Relaxed structures from a DFT study of these cases:
- an O vacancy with added 2 H near the interface of HfO2 on GaN(0001)
- an O vacancy near the interface of HfO2 on GaN(0001)

They can include metastable forms and reference structures, such as a clean host or a free molecule. Learned potentials proposed many of the starting structures, and made any amorphous part.

A periodic cell (Ga75H6Hf36N75O72, charge -1, net moment 1 μB), relaxed in r2SCAN:
264
Lattice="11.4785 0 0 -0.4415 11.47 0 0.3635 -0.1144 23.3649" pbc="T T T"
N 10.27 7.915 0.039
N 6.73 0.466 0.06
N 8.964 2.658 0.138
N 5.765 3.479 0.107
N 2.572 4.086 0.085
N 1.003 10.301 0.066
N 0.614 1.746 0.191
N 10.985 4.773 0.177
N 4.852 6.459 0.168
N 1.826 7.078 0.244
N 6.998 8.684 0.184
N 4.144 9.398 0.162
N 9.352 11 0.249
N 8.012 5.684 0.265
N 3.678 1.056 0.36
Ga 8.832 9.135 0.639
Ga 0.538 8.482 0.712
Ga 8.493 0.897 0.788
Ga 5.41 1.704 0.843
Ga 7.542 3.846 0.807
Ga 4.368 4.649 0.759
Ga 9.836 6.163 0.81
Ga 5.833 10.12 0.813
Ga 2.807 10.666 0.754
Ga 0.127 0.038 0.894
Ga 2.275 2.297 0.923
Ga 10.743 2.989 0.872
Ga 1.237 5.3 0.866
Ga 6.634 6.915 0.944
Ga 3.551 7.696 0.941
N 8.46 0.82 2.741
N 4.428 4.643 2.745
N 0.496 8.465 2.701
N 8.875 9.207 2.667
N 2.719 10.736 2.739
N 0.062 0.019 2.814
N 5.379 1.607 2.784
N 2.274 2.333 2.847
N 10.667 3.069 2.825
N 7.563 3.879 2.766
N 1.344 5.376 2.804
N 9.765 6.169 2.769
N 6.655 6.921 2.846
N 5.808 10.039 2.77
N 3.566 7.699 2.852
Ga 6.702 0.333 3.416
Ga 3.612 1.044 3.404
Ga 8.886 2.593 3.414
Ga 5.785 3.397 3.403
Ga 2.688 4.127 3.438
Ga 11.062 4.871 3.433
Ga 8.01 5.655 3.43
Ga 4.88 6.404 3.44
Ga 1.777 7.176 3.407
Ga 10.202 7.968 3.363
Ga 7.128 8.739 3.384
Ga 4.046 9.496 3.414
Ga 0.962 10.217 3.403
Ga 9.313 10.973 3.38
Ga 0.5 1.804 3.458
N 10.191 7.956 5.333
N 7.113 8.72 5.348
N 9.308 10.992 5.345
N 6.684 0.304 5.363
N 3.587 1.05 5.359
N 0.479 1.814 5.398
N 8.873 2.588 5.371
N 5.786 3.372 5.358
N 2.683 4.123 5.385
N 11.067 4.881 5.385
N 7.991 5.656 5.38
N 4.89 6.417 5.381
N 1.788 7.175 5.366
N 4.029 9.475 5.365
N 0.932 10.226 5.363
Ga 11.511 0.023 6
Ga 8.445 0.803 6.01
Ga 5.355 1.573 5.975
Ga 2.252 2.324 5.985
Ga 10.633 3.098 6.022
Ga 7.557 3.866 6.003
Ga 4.453 4.633 5.996
Ga 1.351 5.395 6.017
Ga 9.759 6.18 6
Ga 6.659 6.943 5.995
Ga 3.557 7.695 5.992
Ga 0.467 8.447 6.002
Ga 8.871 9.218 6.01
Ga 5.793 9.989 5.998
Ga 2.697 10.736 5.995
N 5.351 1.562 7.923
N 2.235 2.317 7.933
N 4.445 4.629 7.938
N 2.683 10.728 7.948
N 11.495 0.029 7.961
N 8.434 0.801 7.97
N 10.63 3.101 7.985
N 7.561 3.863 7.964
N 1.345 5.386 7.982
N 9.751 6.181 7.953
N 6.64 6.948 7.956
N 3.544 7.691 7.951
N 0.453 8.438 7.96
N 8.86 9.219 7.974
N 5.775 9.986 7.953
Ga 3.579 1.054 8.525
Ga 5.774 3.35 8.53
Ga 2.683 4.094 8.549
Ga 7.983 5.678 8.549
Ga 6.668 0.29 8.592
Ga 0.473 1.811 8.587
Ga 8.878 2.571 8.622
Ga 11.041 4.895 8.618
Ga 4.867 6.418 8.569
Ga 1.784 7.179 8.595
Ga 10.169 7.95 8.646
Ga 7.095 8.732 8.626
Ga 4.02 9.463 8.591
Ga 0.905 10.221 8.56
Ga 9.295 10.992 8.64
N 6.67 0.292 10.548
N 3.592 1.048 10.457
N 5.773 3.352 10.468
N 2.692 4.055 10.502
N 7.97 5.696 10.488
N 4.835 6.409 10.529
N 0.902 10.207 10.508
N 0.482 1.79 10.557
N 8.886 2.567 10.619
N 11.023 4.908 10.591
N 1.765 7.16 10.573
N 10.159 7.956 10.614
N 7.074 8.75 10.588
N 4.012 9.456 10.56
N 9.285 10.998 10.61
Ga 7.538 3.903 10.992
Ga 2.674 10.747 11.044
Ga 5.347 1.577 11.104
Ga 2.27 2.265 11.104
Ga 4.452 4.605 11.095
Ga 1.362 5.328 11.073
Ga 6.628 6.947 11.079
Ga 11.508 -0.005 11.157
Ga 10.676 3.1 11.249
Ga 3.523 7.687 11.195
Ga 0.445 8.458 11.174
Ga 8.402 0.763 11.266
Ga 9.684 6.187 11.282
Ga 8.836 9.218 11.35
Ga 5.749 10.027 11.255
H 11.514 3.407 12.681
O 7.441 4.02 12.832
O 5.293 1.528 12.925
O 1.766 5.217 12.902
O 6.363 6.905 12.913
H 8.815 9.3 12.9
O 2.55 10.96 12.863
O 0.216 0.017 13.019
H 9.878 2.14 13.011
O 2.362 2.184 13.035
O 4.504 4.447 12.99
O 9.423 6.238 13.095
O 3.39 7.78 13.088
O 0.65 8.539 13.086
O 8.067 0.643 13.21
O 5.609 10.068 13.151
Hf 0.157 1.873 13.984
Hf 8.057 2.536 14.047
Hf 1.568 6.963 13.992
Hf 5.254 8.239 14.035
Hf 3.958 0.799 14.091
Hf 2.886 3.896 14.055
Hf 6.186 5.159 14.081
Hf 1.106 10.295 14.235
O 4.882 6.422 14.894
O 7.026 8.865 14.91
Hf 7.03 10.978 14.861
O 6.314 3.346 15.023
O 9.307 3.803 14.954
O 0.008 5.941 14.951
Hf 9.44 5.934 15
O 1.17 3.26 15.147
O 1.219 0.616 15.205
O 2.609 5.482 15.298
O 2.867 10.622 15.296
O 5.547 0.395 15.455
O 10.341 1.597 15.47
O 3.739 2.39 15.488
O 7.435 5.887 15.514
O 7.797 1.458 15.808
O 1.846 7.773 15.771
O -0.048 9.697 15.76
O 8.78 10.564 15.857
O 4.451 8.623 15.953
O 9.644 7.656 16.224
Hf 0.884 4.842 16.446
Hf 3.693 6.848 16.484
Hf 11.054 -0.017 16.579
Hf 8.023 8.77 16.646
Hf 5.904 2.175 16.702
Hf 4.233 10.485 16.825
Hf 9.315 2.815 16.898
O 6.386 10.214 16.943
O 9.267 5.021 17.11
O 5.061 5.295 17.108
Hf 2.528 2.129 17.273
Hf 0.053 8.319 17.294
O 7.39 3.261 17.534
O 2.496 4.231 17.462
O 11.239 3.579 17.558
Hf 7.132 5.351 17.607
O 0.885 1.101 17.697
O 0.349 6.28 17.733
O 3.498 0.424 17.845
O 7.074 7.413 17.888
O 9.886 1.207 18.051
O 1.725 8.946 18.105
O 10.651 10.045 18.127
O 6.017 0.723 18.233
O 4.418 2.719 18.212
O 3.423 6.733 18.523
O 8.232 9.519 18.658
O 4.519 9.625 18.668
Hf 4.018 4.733 18.789
Hf 10.276 5.433 18.861
Hf 6.43 10.475 19.068
Hf 11.43 2.15 19.237
O 10.238 7.549 19.166
O 5.998 4.775 19.305
O 8.322 5.7 19.264
O 1.976 2.653 19.373
Hf 2.944 8.655 19.564
Hf 4.379 0.989 19.72
O 9.951 3.555 19.652
Hf 7.978 7.612 19.799
Hf 9.736 10.407 19.881
O 8.412 0.102 20.354
O 11.442 0.49 20.408
O 6.456 8.884 20.421
O 2.662 10.502 20.411
O 5.809 -0.082 20.682
O 5.591 2.379 20.743
O 1.555 5.02 20.793
O 1.502 7.63 20.817
O 4.057 4.652 20.94
O 11.415 9.677 20.929
O 4.083 7.62 21.023
O 10.231 5.777 21.084
O 9.131 8.775 21.07
Hf 6.181 4.361 21.222
Hf 10.951 7.717 21.23
O 2.965 1.373 21.266
O 11.585 2.833 21.301
O 7.934 3.29 21.308
O 6.9 6.453 21.303
Hf 7.17 1.242 21.445
Hf 2.042 3.216 21.472
Hf 1.174 11.168 21.48
Hf 9.94 3.865 21.711
Hf 2.761 6.274 21.686
Hf 5.769 8.017 22.061
H 8.24 5.807 22.641
H 9.755 10.967 22.6
H 3.972 1.039 22.708

A periodic cell (Ga75H6Hf36N75O72, charge +4), relaxed in r2SCAN:
264
Lattice="11.4785 0 0 -0.4415 11.47 0 0.3635 -0.1144 23.3649" pbc="T T T"
N 6.733 0.466 0.095
N 8.962 2.654 0.135
N 5.778 3.471 0.09
N 2.564 4.088 0.089
N 10.276 7.902 0.069
N 1.006 10.306 0.079
N 0.621 1.751 0.173
N 10.992 4.767 0.151
N 4.857 6.457 0.173
N 1.826 7.076 0.243
N 7.004 8.68 0.193
N 4.147 9.395 0.169
N 8.017 5.681 0.28
N 9.357 11.002 0.273
N 3.678 1.063 0.365
Ga 0.546 8.488 0.727
Ga 8.837 9.134 0.658
Ga 8.496 0.897 0.814
Ga 7.55 3.847 0.817
Ga 4.373 4.643 0.754
Ga 9.84 6.148 0.827
Ga 5.836 10.12 0.826
Ga 2.811 10.671 0.759
Ga 0.134 0.044 0.913
Ga 5.407 1.703 0.862
Ga 2.278 2.295 0.939
Ga 10.741 2.989 0.874
Ga 1.237 5.305 0.878
Ga 6.647 6.912 0.961
Ga 3.545 7.694 0.951
N 4.43 4.646 2.742
N 0.5 8.474 2.713
N 8.88 9.214 2.68
N 2.722 10.744 2.745
N 0.068 0.034 2.83
N 8.464 0.83 2.764
N 5.377 1.615 2.796
N 10.668 3.076 2.831
N 7.566 3.883 2.777
N 1.342 5.381 2.816
N 9.772 6.169 2.784
N 5.809 10.045 2.78
N 2.271 2.338 2.86
N 6.659 6.927 2.858
N 3.566 7.704 2.858
Ga 6.701 0.34 3.417
Ga 3.612 1.049 3.407
Ga 8.889 2.602 3.424
Ga 5.785 3.404 3.402
Ga 2.691 4.133 3.435
Ga 11.064 4.873 3.443
Ga 8.012 5.661 3.431
Ga 4.88 6.411 3.433
Ga 1.778 7.184 3.407
Ga 10.206 7.974 3.362
Ga 7.13 8.748 3.384
Ga 4.047 9.503 3.413
Ga 0.968 10.226 3.406
Ga 9.318 10.981 3.382
Ga 0.499 1.816 3.47
N 10.193 7.971 5.339
N 7.114 8.738 5.349
N 6.681 0.32 5.367
N 3.587 1.062 5.366
N 0.477 1.831 5.425
N 8.876 2.605 5.399
N 5.785 3.385 5.361
N 2.684 4.133 5.391
N 11.064 4.89 5.412
N 7.99 5.674 5.387
N 4.887 6.433 5.378
N 1.787 7.188 5.37
N 4.026 9.489 5.368
N 0.934 10.24 5.372
N 9.312 11.007 5.353
Ga 11.514 0.031 5.99
Ga 8.44 0.808 5.994
Ga 5.353 1.588 5.967
Ga 2.261 2.333 5.978
Ga 10.634 3.11 6.027
Ga 7.548 3.89 5.987
Ga 4.456 4.652 5.978
Ga 1.358 5.41 5.996
Ga 9.754 6.201 5.986
Ga 6.654 6.965 5.975
Ga 3.556 7.711 5.978
Ga 0.469 8.461 5.994
Ga 8.87 9.233 5.997
Ga 5.788 10.004 5.982
Ga 2.699 10.751 5.992
N 5.349 1.584 7.927
N 2.247 2.325 7.948
N 4.448 4.655 7.925
N 6.635 6.98 7.944
N 3.538 7.71 7.948
N 5.769 10.01 7.941
N 11.501 0.042 7.969
N 8.426 0.809 7.97
N 7.543 3.902 7.965
N 1.35 5.403 7.978
N 9.743 6.212 7.963
N 0.455 8.453 7.964
N 8.86 9.249 7.97
N 2.684 10.75 7.956
N 10.628 3.116 8.069
Ga 3.594 1.061 8.534
Ga 8.814 2.585 8.55
Ga 5.756 3.372 8.514
Ga 2.697 4.114 8.512
Ga 7.964 5.721 8.528
Ga 4.867 6.444 8.539
Ga 6.653 0.303 8.575
Ga 0.505 1.797 8.553
Ga 11.054 4.956 8.554
Ga 1.786 7.196 8.582
Ga 10.168 7.992 8.622
Ga 7.09 8.764 8.597
Ga 4.021 9.481 8.57
Ga 0.914 10.233 8.554
Ga 9.302 11.013 8.627
N 6.653 0.325 10.545
N 3.606 1.06 10.5
N 5.758 3.381 10.466
N 2.714 4.071 10.459
N 7.944 5.765 10.489
N 4.83 6.438 10.505
N 4.013 9.477 10.54
N 0.904 10.223 10.505
N 0.487 1.817 10.646
N 8.809 2.602 10.62
N 11.02 4.941 10.644
N 1.75 7.15 10.579
N 10.149 8.001 10.611
N 7.069 8.806 10.56
N 9.305 11.04 10.606
Ga 10.606 3.111 10.771
Ga 7.494 3.988 10.976
Ga 5.353 1.612 11.098
Ga 2.308 2.314 11.091
Ga 4.45 4.65 11.079
Ga 1.402 5.309 11.059
Ga 6.573 7.033 11.076
Ga 3.523 7.714 11.145
Ga 2.67 10.743 11.053
Ga 11.522 -0.028 11.223
Ga 8.393 0.772 11.219
Ga 9.663 6.245 11.19
Ga 0.448 8.477 11.161
Ga 5.737 10.051 11.244
Ga 8.814 9.275 11.318
O 7.323 4.206 12.821
O 1.764 5.004 12.887
O 6.345 7.14 12.928
H 8.721 9.369 12.884
O 2.568 10.892 12.878
O 5.459 1.702 13.023
O 2.469 2.226 13.017
O 4.522 4.564 12.974
O 3.322 7.813 13.018
O 8.159 0.785 13.134
O 9.216 6.493 13.111
H 8.39 7.018 13.056
O 0.619 8.441 13.065
O 5.571 10.237 13.138
O -0.159 11.357 13.069
Hf 1.558 6.796 13.841
Hf 7.221 2.531 13.865
Hf 4.061 0.617 14.135
Hf 0.754 1.471 14.14
Hf 6.121 5.485 14.064
H 9.886 3.425 14.15
Hf 3.079 3.852 14.161
Hf 4.903 8.533 14.231
Hf 1.437 9.835 14.41
O 9.159 3.736 14.698
Hf 7.123 11.028 14.723
O 11.411 5.802 14.804
O 4.739 6.599 14.877
O 6.811 8.977 14.947
O 3.462 10.157 15.027
O 2.065 0.442 15.113
O 6.133 3.59 15.134
O 1.388 3.116 15.247
Hf 9.441 6.063 15.203
O 10.622 1.52 15.332
O 2.538 5.519 15.264
O 1.885 7.987 15.413
O 5.657 0.389 15.49
O 3.894 2.336 15.496
O 7.419 6.089 15.507
O 7.802 1.545 15.637
O 0.034 9.854 15.84
O 8.716 10.514 15.834
O 9.63 7.758 16.24
Hf 0.863 4.756 16.402
O 4.54 8.485 16.359
Hf 3.59 6.8 16.619
Hf 9.262 2.754 16.709
Hf 7.814 8.725 16.686
Hf 10.396 11.387 16.687
Hf 5.851 2.141 16.804
O 9.26 4.983 16.949
Hf 4.387 10.443 16.97
O 4.986 5.35 17.113
O 6.432 10.202 17.128
Hf 2.52 2.085 17.241
O 2.48 4.252 17.445
Hf -0.007 8.36 17.404
O 0.831 1.078 17.529
O 7.407 3.241 17.482
O 11.171 3.537 17.464
Hf 7.044 5.316 17.595
O 0.314 6.286 17.555
O 3.52 0.376 17.758
O 9.769 1.228 17.943
O 7.01 7.367 17.935
O 1.818 8.758 17.987
O 4.394 2.696 18.222
O 10.652 10.057 18.23
O 6.012 0.703 18.27
O 3.384 6.667 18.652
O 8.257 9.446 18.703
Hf 10.289 5.412 18.831
O 4.514 9.69 18.833
Hf 3.972 4.692 18.862
O 8.348 5.66 19.15
O 10.325 7.532 19.137
Hf 11.417 2.124 19.179
Hf 6.48 10.457 19.223
O 1.928 2.589 19.289
O 5.98 4.733 19.275
O 9.999 3.564 19.626
Hf 2.921 8.64 19.616
Hf 4.367 0.926 19.756
Hf 7.969 7.54 19.841
Hf 9.703 10.338 19.994
O 11.416 0.457 20.34
O 8.417 0.069 20.415
O 2.573 10.517 20.376
O 6.477 8.831 20.46
O 5.585 2.351 20.744
O 1.607 4.971 20.749
O 5.811 -0.088 20.763
O 1.495 7.609 20.822
O 4.094 4.647 20.972
O 10.215 5.762 21.024
O 11.377 9.659 21.032
O 4.068 7.64 21.052
O 9.13 8.663 21.103
O 2.948 1.387 21.248
Hf 6.189 4.337 21.234
O 11.568 2.776 21.266
O 7.953 3.278 21.28
O 6.902 6.398 21.287
Hf 10.965 7.671 21.295
Hf 7.168 1.264 21.506
Hf 2.003 3.186 21.528
Hf 1.129 11.191 21.507
Hf 9.95 3.842 21.701
Hf 2.775 6.251 21.695
Hf 5.757 7.996 22.117
H 9.76 10.992 22.626
H 3.984 1.05 22.715
H 8.246 5.798 22.655

A periodic cell (Ga75H6Hf36N75O72, charge +4), relaxed in r2SCAN:
264
Lattice="11.4785 0 0 -0.4415 11.47 0 0.3635 -0.1144 23.3649" pbc="T T T"
N 10.295 7.933 0.047
N 1.014 10.35 0.047
N 6.748 0.502 0.086
N 5.812 3.522 0.092
N 2.583 4.142 0.083
N 11.055 4.816 0.12
N 0.653 1.855 0.18
N 9.002 2.713 0.168
N 4.886 6.526 0.232
N 7.021 8.726 0.194
N 4.165 9.446 0.185
N 9.381 11.055 0.245
N 8.046 5.722 0.288
N 1.857 7.113 0.26
N 3.7 1.116 0.377
Ga 8.858 9.177 0.646
Ga 4.415 4.698 0.744
Ga 0.565 8.518 0.715
Ga 8.515 0.949 0.806
Ga 7.571 3.893 0.835
Ga 9.872 6.178 0.817
Ga 5.854 10.159 0.838
Ga 2.825 10.72 0.752
Ga 0.158 0.116 0.88
Ga 5.436 1.757 0.861
Ga 10.761 3.068 0.904
Ga 1.273 5.357 0.914
Ga 2.32 2.352 0.979
Ga 6.678 6.961 0.981
Ga 3.56 7.749 0.978
N 4.451 4.686 2.745
N 0.516 8.515 2.704
N 8.901 9.255 2.67
N 2.736 10.785 2.742
N 0.089 0.084 2.803
N 8.483 0.87 2.757
N 5.399 1.654 2.798
N 10.689 3.126 2.849
N 7.586 3.923 2.79
N 1.364 5.423 2.841
N 9.797 6.203 2.776
N 5.829 10.085 2.79
N 2.295 2.381 2.883
N 6.686 6.97 2.875
N 3.583 7.749 2.881
Ga 6.722 0.379 3.423
Ga 3.637 1.083 3.417
Ga 8.907 2.641 3.433
Ga 5.803 3.443 3.413
Ga 8.037 5.7 3.442
Ga 4.902 6.451 3.44
Ga 1.795 7.232 3.421
Ga 10.224 8.012 3.36
Ga 7.152 8.791 3.395
Ga 4.064 9.547 3.424
Ga 0.98 10.269 3.4
Ga 9.34 11.022 3.374
Ga 0.517 1.857 3.479
Ga 2.719 4.179 3.456
Ga 11.085 4.919 3.467
N 10.205 8.002 5.337
N 9.328 11.039 5.348
N 6.698 0.352 5.373
N 3.605 1.092 5.375
N 0.493 1.863 5.431
N 8.892 2.636 5.404
N 5.801 3.416 5.372
N 2.701 4.167 5.406
N 11.078 4.926 5.425
N 8.007 5.706 5.395
N 4.904 6.466 5.387
N 1.799 7.223 5.38
N 7.13 8.773 5.359
N 4.041 9.525 5.379
N 0.945 10.272 5.369
Ga 11.527 0.061 5.996
Ga 8.457 0.838 6
Ga 5.372 1.618 5.979
Ga 2.278 2.364 5.986
Ga 10.648 3.143 6.038
Ga 7.566 3.922 5.999
Ga 4.475 4.686 5.989
Ga 1.372 5.445 6.01
Ga 9.767 6.236 6.004
Ga 6.671 6.997 5.988
Ga 3.57 7.743 5.987
Ga 0.477 8.493 6.003
Ga 8.886 9.264 6.006
Ga 5.804 10.037 5.996
Ga 2.71 10.779 6.001
N 5.363 1.605 7.939
N 4.462 4.679 7.933
N 11.509 0.065 7.974
N 8.438 0.834 7.976
N 2.262 2.348 7.956
N 7.558 3.928 7.977
N 1.359 5.426 7.984
N 9.751 6.236 7.972
N 6.647 7.007 7.956
N 3.546 7.733 7.955
N 0.456 8.473 7.971
N 8.869 9.269 7.978
N 5.779 10.034 7.957
N 2.691 10.768 7.966
N 10.638 3.142 8.069
Ga 3.607 1.078 8.537
Ga 5.771 3.398 8.521
Ga 2.709 4.142 8.516
Ga 6.67 0.326 8.591
Ga 0.514 1.823 8.551
Ga 8.829 2.608 8.561
Ga 11.06 4.984 8.578
Ga 7.977 5.75 8.555
Ga 4.878 6.469 8.552
Ga 1.792 7.219 8.591
Ga 7.101 8.788 8.618
Ga 4.031 9.498 8.582
Ga 0.917 10.249 8.56
Ga 9.307 11.032 8.635
Ga 10.17 8.008 8.654
N 3.619 1.065 10.508
N 5.769 3.398 10.471
N 2.726 4.093 10.464
N 7.944 5.787 10.508
N 4.835 6.456 10.512
N 0.9 10.229 10.512
N 6.668 0.341 10.569
N 0.5 1.836 10.638
N 8.824 2.616 10.637
N 11.028 4.961 10.633
N 1.75 7.163 10.585
N 10.143 8.008 10.635
N 7.07 8.83 10.586
N 4.016 9.483 10.557
N 9.302 11.05 10.607
Ga 10.621 3.138 10.781
Ga 7.509 4.007 10.982
Ga 2.665 10.745 11.049
Ga 5.366 1.633 11.092
Ga 2.321 2.333 11.062
Ga 4.463 4.669 11.083
Ga 1.401 5.321 11.066
Ga 6.586 7.056 11.1
Ga 11.516 -0.008 11.195
Ga 8.411 0.787 11.246
Ga 3.517 7.715 11.165
Ga 0.439 8.478 11.177
Ga 9.651 6.258 11.303
Ga 5.733 10.069 11.263
Ga 8.821 9.277 11.357
O 7.315 4.206 12.83
O 1.765 4.986 12.903
O 6.164 7.197 12.917
H 8.718 9.424 12.913
O 2.53 10.872 12.879
O 0.222 -0.053 13.043
O 5.485 1.71 13.028
O 2.525 2.221 13.006
O 4.539 4.551 12.98
O 3.257 7.808 13.039
O 9.359 6.308 13.121
O 0.6 8.419 13.089
O 8.214 0.799 13.195
O 5.487 10.311 13.17
Hf 7.197 2.547 13.886
Hf 1.478 6.742 13.882
Hf 6.159 5.535 14.035
Hf 4.118 0.55 14.092
Hf 0.929 1.43 14.086
H 9.873 3.469 14.157
Hf 3.119 3.863 14.186
Hf 4.856 8.466 14.217
Hf 1.472 9.76 14.433
H 9.859 1.058 14.483
O 9.143 3.719 14.733
Hf 7.032 10.991 14.739
O 11.421 5.783 14.91
O 4.707 6.526 14.889
O 6.766 8.955 14.896
Hf 9.399 6.054 15.033
O 3.486 10.089 15.01
O 2.163 0.394 15.107
O 10.518 1.41 15.113
O 1.363 3.069 15.247
O 6.171 3.633 15.181
O 2.511 5.47 15.305
O 1.862 7.944 15.443
O 5.628 0.375 15.513
O 3.915 2.339 15.496
O 7.383 6.195 15.52
O 7.777 1.542 15.655
O 0.038 9.832 15.825
O 8.674 10.471 15.774
O 9.614 7.744 16.193
Hf 0.843 4.698 16.444
O 4.528 8.416 16.355
Hf 3.596 6.722 16.644
Hf 7.767 8.61 16.612
Hf 10.324 11.259 16.694
Hf 5.77 2.132 16.824
Hf 9.124 2.775 16.766
O 9.116 4.957 16.96
Hf 4.365 10.382 16.959
O 4.913 5.265 17.142
O 6.418 10.163 17.078
Hf 2.478 2.01 17.218
O 0.714 1.069 17.311
O 11.071 3.493 17.414
Hf 11.415 8.269 17.384
O 2.425 4.18 17.525
O 7.324 3.184 17.572
Hf 6.979 5.288 17.588
O 0.279 6.216 17.614
O 3.484 0.315 17.724
O 9.712 1.178 17.89
O 6.961 7.328 17.942
O 1.741 8.688 18.023
O 10.617 9.995 18.209
O 5.95 0.645 18.253
O 4.34 2.652 18.273
O 3.406 6.651 18.696
O 8.223 9.402 18.664
Hf 10.186 5.352 18.777
O 4.487 9.586 18.8
Hf 3.884 4.669 19
Hf 11.346 2.035 19.109
O 10.213 7.479 19.103
O 1.86 2.291 19.205
O 8.254 5.593 19.206
Hf 6.439 10.403 19.188
O 5.93 4.669 19.254
O 9.949 3.495 19.575
Hf 2.889 8.573 19.615
Hf 4.319 0.934 19.733
Hf 7.938 7.511 19.821
Hf 9.648 10.261 19.98
O 11.343 0.394 20.324
O 2.563 10.488 20.327
O 8.372 0.001 20.387
O 6.449 8.799 20.447
O 2.02 4.708 20.531
O 5.316 11.345 20.72
O 5.528 2.336 20.763
O 1.452 7.401 20.796
O 11.406 9.565 20.927
O 10.258 5.684 20.98
O 4.343 4.896 21.106
O 9.11 8.623 21.104
O 11.519 2.74 21.207
Hf 6.276 4.358 21.19
O 4.001 7.691 21.156
O 2.895 1.351 21.286
O 7.981 3.152 21.26
O 6.924 6.405 21.324
Hf 10.948 7.605 21.279
Hf 1.105 11.111 21.436
Hf 7.113 1.207 21.468
Hf 1.92 3.057 21.649
Hf 9.916 3.786 21.671
Hf 2.824 6.189 21.734
Hf 5.754 8.014 22.144
H 9.761 11.061 22.598
H 3.994 1.097 22.728
H 8.259 5.841 22.666
